Dy3Cu4Si4 (space group #71) by r2SCAN meta-GGA → mean imaginary part of the interband dielectric function from 800 to 2500 nm 19
Ni2RhTe3 (space group P21/m) by r2SCAN+rVV10 → formation energy -0.24 eV per atom
Ce2(CN2)N2 (space group P-3m1) by r2SCAN meta-GGA → principal EFG component V_zz at the Ce site 8.64 ×10²¹ V/m², asymmetry parameter of the electric field gradient at Ce 0.00, principal EFG component V_zz at the C site -3.93 ×10²¹ V/m², asymmetry parameter of the electric field gradient at C 0.00
EuMg2H6 (space group #123) by r2SCAN meta-GGA → modulus of the magnesium nuclear quadrupole coupling e²Qq/h 3.41 MHz, maximum magnesium nuclear quadrupole resonance (NQR) frequency 1.02 MHz